Simulation summary

formula  symmetry  theory  mean atomic volume [Å3/atom]
K2AuBiI6  Fm-3m  PET-OMAD-S (machine-learned potential)  41.3
orthorhombic HgInGaTe₄  Ama2, orthorhombic  PET-MAD-S 1.6+D3(BJ) (machine-learned potential)  33.5